First-principles data

compound & space group & system & theory & remark & result \\
\hline
4H-silicon carbide & - & Cd-on-Si substitution, 4H polytype, charge -1, spin 1/2, on the hexagonal site of Si, about C1 symmetry, nucleus: C with 3 Si at 1.81 to 1.84 Å and 1 Cd at 2.15 Å, 3.5 Å from the atom with the most spin & r2SCAN on HSE06 geometries & - & net unpaired spin inside the atomic Voronoi polyhedron 0.156 electrons \\
monoclinic hafnia & - & defect pair of a W-on-Hf substitution and a Lu-on-Hf substitution, charge -1, spin 1, about C1 symmetry, nucleus: Hf with 7 O at 2.04 to 2.24 Å, 3.41 Å from the atom with the most spin & r2SCAN on HSE06 geometries & - & net unpaired spin inside the atomic Voronoi polyhedron 0.008 electrons \\
A-type lanthana & - & defect pair of an O vacancy defect and a Hf-on-La substitution, charge -3, spin 1, on the O site with 4 La at a mean 2.39 Å, about Cs symmetry, nucleus: La with 6 O at 2.38 to 3.01 Å, with the most spin & DD-PBE0 on HSE06 geometries & the ground state is unsure & net unpaired spin inside the atomic Voronoi polyhedron 0.384 electrons \\
hafnon (hafnium silicate) & - & defect pair of a Ti-on-Hf substitution and an Al-on-Si substitution, charge 0, spin 1/2, about Cs symmetry, nucleus: Ti with 8 O at 1.93 to 2.31 Å, part of the defect, 2.12 Å from the atom with the most spin & r2SCAN on HSE06 geometries & - & net unpaired spin inside the atomic Voronoi polyhedron -0.027 electrons \\
beta-silicon nitride & - & Pb-on-Si substitution, charge -1, spin 1/2, about Cs symmetry, nucleus: Si with 4 N at 1.70 to 1.73 Å, 5.89 Å from the atom with the most spin, mean of 2 alike & hybrid DFT (HSE06) & this charge is never the stable one & net unpaired spin inside the atomic Voronoi polyhedron 0.003 electrons; s-orbital spin population in the atom's PAW sphere 0.001 electrons; l = 1 component of the spin population in the atom's PAW sphere 0.001 electrons \\
monoclinic zirconium dioxide & - & defect pair of an O interstitial and a Cl-on-O substitution, charge -2, spin 1/2, on the O site with 3 Zr at a mean 2.09 Å, about C1 symmetry, nucleus: Zr with 6 O at 2.11 to 2.28 Å and 1 Cl at 2.48 Å, with the most spin & PBEsol on HSE06 geometries & - & net unpaired spin inside the atomic Voronoi polyhedron 0.309 electrons \\
HZO & Pc, monoclinic & Ag-on-Hf substitution, polar orthorhombic phase, Hf and Zr in alternate (001) planes, charge -2, spin 1/2, about C1 symmetry, nucleus: Zr with 7 O at 2.05 to 2.24 Å, 3.44 Å from the atom with the most spin & DD-PBE0 on HSE06 geometries & - & net unpaired spin inside the atomic Voronoi polyhedron -0.002 electrons \\
diamond cubic silicon & - & defect pair of a substitutional Ge impurity and a substitutional Au impurity, charge +1, spin 1, about Cs symmetry, nucleus: Au with 3 Si at 2.43 Å and 1 Ge at 2.57 Å, part of the defect and with the most spin & DD-PBE0 on HSE06 geometries & the ground state is unsure & net unpaired spin inside the atomic Voronoi polyhedron 0.320 electrons \\